Calculated properties

We ran LDA on single-layer SnS-type SiGeSe$_{2}$ with upper Si/Se and lower Ge/Se atoms (optimized after seeding polar displacements) (remark: not checked against measurements; another form is lower than the polar one) and found that its cation effective charge over the full polar displacement is 6.0 e.